LaScNi₂Sn₂ [P3̄m1, no. 164] was studied in PBEsol, where its lowest Γ-point phonon frequency excluding acoustic modes (imaginary reported as negative) equals 91.48 1/cm.
Within r2SCAN, pyrite-type MgO₂ (-2% biaxial strain in the (001) plane) is found to have a lowest Γ-point phonon frequency excluding acoustic modes (imaginary reported as negative) of 221.4 1/cm, an isotropic average of the lattice thermal conductivity tensor at room temperature of 41.28 W m-1 K-1 and a direction-averaged lattice contribution to the thermal conductivity at room temperature with every element isotopically pure of 43.72 W m-1 K-1.